r2SCAN run on monoclinic HfO2 [P21/c], hydrogen-tantalum pair (H(i)–Ta(Hf)), net magnetization 1 μB (q = +1), 0 μB (q = 0), metastable geometry for q = +1 (remark: one charge is never the lowest (negative U); such energies were too low in their lab check) finished: vertical excitation energy from the defect level to the CBM, initial charge state 0 = 4.37 eV